{"compound": "O-precovered Ru(0001) (11.8 O per nm²) with adsorbed Ru(CH2CHCHCH)", "system": "slab cell with a surface area of 1.02 nm²", "method": "r²SCAN+rVV10//rev-vdW-DF2", "remark": "the same calculation in rev-vdW-DF2 missed its lab check on clean surfaces; it binds differently on the clean surface", "ΔE_ads relative to the clean surface (positive = weaker adsorption) [eV]": 1.53}
{"compound": "Al(C2H5)3 adsorbed on Al-terminated θ-CuAl2(001) precovered with 4.1 C2H5 per nm²", "system": "1.46 nm² cell", "method": "r²SCAN+rVV10//rev-vdW-DF2", "remark": "the same calculation in rev-vdW-DF2 missed its lab check on clean surfaces; the surface itself rearranges; it binds differently on the clean surface", "ΔE_ads relative to the clean surface (positive = weaker adsorption) [eV]": 0.65}
{"compound": "N-precovered Mo(110) (8.0 N per nm²) with adsorbed HCl", "system": "slab cell with a surface area of 1.12 nm²", "method": "RPBE//rev-vdW-DF2", "remark": "the same calculation in rev-vdW-DF2 missed its lab check on clean surfaces; an adsorbed state may be short-lived; it binds differently on the clean surface", "ΔE_ads relative to the clean surface (positive = weaker adsorption) [eV]": 0.01}
{"compound": "H-precovered Rh(111) (12.7 H per nm²) with adsorbed Rh(CH2CHCH2)3", "system": "slab cell with a surface area of 1.57 nm²", "method": "rev-vdW-DF2", "remark": "this method missed its lab check on clean surfaces; it may split as it lands", "ΔE_ads relative to the clean surface (positive = weaker adsorption) [eV]": 0.19}
{"compound": "SiH3Cl* on Si-terminated tetragonal MoSi2(112) with Mo* preadsorbed at 19.4 nm⁻²", "system": "slab cell with a surface area of 1.24 nm²", "method": "optB88-vdW//rev-vdW-DF2", "remark": "the same calculation in rev-vdW-DF2 missed its lab check on clean surfaces; an adsorbed state may be short-lived; it may split as it lands; it binds differently on the clean surface", "ΔE_ads relative to the clean surface (positive = weaker adsorption) [eV]": -0.55}
{"compound": "adsorbed SiH4 on the Ni/Si-terminated (111) surface of NiSi at a cyclopentadienyl precoverage of 1.3 nm⁻²", "system": "slab cell with a surface area of 1.54 nm²", "method": "optB88-vdW//rev-vdW-DF2", "remark": "the same calculation in rev-vdW-DF2 missed its lab check on clean surfaces; an adsorbed state may be short-lived; the clean surface's cell may differ in width", "ΔE_ads relative to the clean surface (positive = weaker adsorption) [eV]": -0.01}
{"compound": "O adsorbed on the Ir(111) surface with 1.2 preadsorbed EtCp ligands per nm²", "system": "slab cell with a surface area of 1.61 nm²", "method": "optB88-vdW//rev-vdW-DF2", "remark": "the same calculation in rev-vdW-DF2 missed its lab check on clean surfaces; the clean surface's cell may differ in width", "ΔE_ads relative to the clean surface (positive = weaker adsorption) [eV]": 0.01}
{"compound": "Ni(acac)2 adsorbed on Al/Ni-terminated NiAl(110) precovered with 21.9 Ni per nm²", "system": "1.64 nm² cell, acac: acetylacetonate", "method": "rev-vdW-DF2", "remark": "this method missed its lab check on clean surfaces; the program warned about an electronic state; it binds differently on the clean surface", "ΔE_ads relative to the clean surface (positive = weaker adsorption) [eV]": -1.35}
{"compound": "TiBr4 on the Si-terminated TiSi2(111) slab (Strukturbericht C54, initial Br adatom density 8.8 per nm²)", "system": "slab cell with a surface area of 1.36 nm²", "method": "optB88-vdW//rev-vdW-DF2", "remark": "the same calculation in rev-vdW-DF2 missed its lab check on clean surfaces; the surface itself rearranges; it may split as it lands; an adsorbed state may be short-lived; the layer has a lower arrangement that the search missed; the search may have missed a lower arrangement of the layer; may include a further rebuilding of the surface; the layer is metastable; it binds differently on the clean surface", "ΔE_ads relative to the clean surface (positive = weaker adsorption) [eV]": 0.34}
{"compound": "Co(tmeda)Cl adsorbed on Co/Si-terminated CoSi(100) precovered with 15.4 Si per nm²", "system": "1.56 nm² cell, tmeda: tetramethylethylenediamine", "method": "RPBE//rev-vdW-DF2", "remark": "the same calculation in rev-vdW-DF2 missed its lab check on clean surfaces; the surface itself rearranges; an adsorbed state may be short-lived; the layer is metastable; it binds differently on the clean surface", "ΔE_ads relative to the clean surface (positive = weaker adsorption) [eV]": 0.01}